Simulation summary

At the PBEsol level, V6AlSn in Amm2 (remark: without LO-TO splitting) shows a top optical phonon of 373 cm⁻¹.
At the PET-MAD-S 1.6 (machine-learned potential) level, Zr2RhAu in P4/mmm (remark: doubtful: it relaxed to a cell whose proportions differ from the given one's by over 8%) shows an energy of formation of -0.62 eV per atom.